Compound  Space group  System  Functional  Remark  Result
Ti$_3$VC$_2$  P6$_3$/mmc, no. 194  Mn atom occupying a vanadium lattice site (Mn$_{V}$), 1 of 8 replaced  DFT-r2SCAN  doubtful: the cells may differ in a second way, such as a distortion that only some of them made, so their differences needn't come from the stated change  average DOS within approximately ±0.4 eV of the Fermi level 0.529 states/eV per atom
Ta7NbC8  P2/m  Si substituting for C (site 4 of 4), 1 in 16  DFT-PBEsol  -  average DOS within approximately ±0.4 eV of the Fermi level 0.316 states/eV per atom
MgZrAu$_6$  C2/m, no. 12  Ti atom occupying a Zr lattice site (TiZr), 1 of 4 replaced  optPBE-vdW  -  average DOS within approximately ±0.4 eV of the Fermi level 0.422 states/eV per atom
ordered HfGa$_{0.5}$Al$_{1.5}$  R$\bar{3}$m, no. 166  neutral Al on the Ga site (AlGa), supercell size: 24 atoms  TM  -  average DOS within approximately ±0.4 eV of the Fermi level 0.370 states/eV per atom
V$_4$Cr$_3$Ga  P4/mmm, no. 123  neutral Cr on the Ga site (Cr$_{Ga}$), supercell size: 32 atoms  DFT-r2SCAN  -  average DOS within approximately ±0.4 eV of the Fermi level 0.888 states/eV per atom
Sc3Ir2Co  Cmmm  -  DFT-r2SCAN  -  average DOS within approximately ±0.4 eV of the Fermi level 0.273 states/eV per atom; degree of spin polarisation around E$_F$ 18.37 %; maximum site-projected spin moment 1.257 Bohr magnetons
RuCo5Cu2  P-6m2  Ni substituting for Cu, 25% Ni  DFT-PBEsol  -  average DOS within approximately ±0.4 eV of the Fermi level 1.045 states/eV per atom; degree of spin polarisation around E$_F$ -33.36 %; total spin magnetic moment of the cell 16.17 Bohr magnetons; maximum site-projected spin moment 1.680 Bohr magnetons
TaMoN  P4/nmm  Sn substituting for Ta, 1 in 8  optB88-vdW  -  average DOS within approximately ±0.4 eV of the Fermi level 0.323 states/eV per atom
ordered Sn$_{0.375}$Ge$_{0.375}$Si$_{0.25}$  Pm, no. 6  Sb atom occupying a Sn lattice site (SbSn) (next to 3 Ge and 1 Sn), 1 of 12 replaced  DFT-HSE06  doubtful  average DOS within approximately ±0.4 eV of the Fermi level 0.143 states/eV per atom
Hf$_6$Fe$_5$Rh  C2/m, no. 12  -  vdW-DF-C09  -  average DOS within approximately ±0.4 eV of the Fermi level 0.668 states/eV per atom; degree of spin polarisation around E$_F$ 19.47 %; maximum site-projected spin moment 0.285 Bohr magnetons
Ti$_4$CoCu$_3$  P4mm, no. 99  Mo atom occupying a Ti lattice site (MoTi) (site 1 of 3), 1 of 16 replaced  DFT-HSE06  -  average DOS within approximately ±0.4 eV of the Fermi level 0.496 states/eV per atom
AuSnSb  R3, no. 146  -  DFT-r2SCAN  -  average DOS within approximately ±0.4 eV of the Fermi level 0.416 states/eV per atom
Zr3SSe4Te  P3m1  P substituting for S, 1 in 4  DFT (LDA)  doubtful: the average over energy may be far from the value at the Fermi level itself, and can even change the other way  average DOS within approximately ±0.4 eV of the Fermi level 0.177 states/eV per atom
D022 TaAl3  -  Bi substituting for Al (site 1 of 2), 1 in 27  DFT-HSE06  -  average DOS within approximately ±0.4 eV of the Fermi level 0.192 states/eV per atom
AgSnBi  F$\bar{4}$3m, no. 216  -  SCAN  -  average DOS within approximately ±0.4 eV of the Fermi level 0.362 states/eV per atom
Hf3Sb  P1  As substituting for Sb, 1 in 8  DFT-r2SCAN  -  average DOS within approximately ±0.4 eV of the Fermi level 0.609 states/eV per atom
Ti$_4$O$_5$  I4/m, no. 87  H atom occupying an O lattice site (HO) (4-fold site), 1 of 20 replaced  DFT-r2SCAN  -  average DOS within approximately ±0.4 eV of the Fermi level 0.485 states/eV per atom
MgCu2Zn4  I4/mmm  In substituting for Mg, 1 in 4  DFT-PBEsol  -  average DOS within approximately ±0.4 eV of the Fermi level 0.301 states/eV per atom
A15 Cr$_3$Ge  -  As atom occupying a Ge lattice site (AsGe), 1 of 8 replaced  r2SCAN+rVV10+SOC  -  average DOS within approximately ±0.4 eV of the Fermi level 0.723 states/eV per atom
Zr$_2$Ti$_5$NiSi$_8$  Pm, no. 6  -  DFT (LDA)  -  average DOS within approximately ±0.4 eV of the Fermi level 0.552 states/eV per atom
LaB2C  R-3m  -  r2SCAN+SOC  -  average DOS within approximately ±0.4 eV of the Fermi level 0.277 states/eV per atom
RuCo$_3$  P$\bar{6}$m2, no. 187  neutral Ru vacancy (VRu), supercell size: 36 atoms  r2SCAN+rVV10  -  average DOS within approximately ±0.4 eV of the Fermi level 0.994 states/eV per atom; degree of spin polarisation around E$_F$ -37.39 %; maximum site-projected spin moment 1.935 Bohr magnetons
HfSe$_3$  P2$_1$/m, no. 11  Au atom occupying a Hf lattice site (AuHf), 1 of 8 replaced  optB88-vdW  -  average DOS within approximately ±0.4 eV of the Fermi level 0.251 states/eV per atom
La$_2$CoZnBi  P4/mmm, no. 123  -  MS-PBEl  -  average DOS within approximately ±0.4 eV of the Fermi level 0.419 states/eV per atom
ordered PtTe$_{1.5}$Se$_{0.5}$  Pmc2$_1$, no. 26  -  DFT-r2SCAN  -  average DOS within approximately ±0.4 eV of the Fermi level 0.356 states/eV per atom
HfNb$_2$Mo$_8$  C2/m, no. 12  -  DFT-PBEsol  -  average DOS within approximately ±0.4 eV of the Fermi level 0.590 states/eV per atom; shear modulus (VRH average) 99.96 GPa; isotropic Young's modulus in the Voigt–Reuss–Hill (VRH) scheme 263.4 GPa; Voigt-Reuss-Hill Poisson ratio ν$_{VRH}$ 0.318; polycrystalline P-wave velocity 5.928 km/s; transverse sound velocity v$_t$ of the polycrystalline aggregate 3.064 km/s
TaW$_4$Ge$_2$Si$_8$  I4/mmm, no. 139  Al atom occupying a Si lattice site (AlSi) (site 2 of 4), Al doping level: 12.5%  DFT-PBEsol  -  average DOS within approximately ±0.4 eV of the Fermi level 0.243 states/eV per atom
Sc2IrInO8  Cmmm  neutral Li interstitial, 24-atom cell  r2SCAN+rVV10  -  average DOS within approximately ±0.4 eV of the Fermi level 0.407 states/eV per atom
Sr$_2$IrCu$_3$Ga$_4$  P$\bar{4}$m2, no. 115  neutral interstitial Ga (Ga$_{i}$), supercell size: 30 atoms  DFT (LDA)  -  average DOS within approximately ±0.4 eV of the Fermi level 0.435 states/eV per atom
Mg$_4$Pt$_2$PdAg  R$\bar{3}$m, no. 166  neutral Pd vacancy (VPd), supercell size: 32 atoms  DFT-HSE06  -  average DOS within approximately ±0.4 eV of the Fermi level 0.285 states/eV per atom
Zr$_3$AlC$_2$ MAX phase  P6$_3$/mmc, no. 194  Bi atom occupying a Zr lattice site (BiZr) (6-fold site), 1 of 18 replaced  r2SCAN-L  -  average DOS within approximately ±0.4 eV of the Fermi level 0.315 states/eV per atom
ScHfCoZn  P4mm, no. 99  Zr atom occupying a Hf lattice site (ZrHf), Zr doping level: 12.5%  DFT-r2SCAN  -  average DOS within approximately ±0.4 eV of the Fermi level 0.553 states/eV per atom; degree of spin polarisation around E$_F$ 16.39 %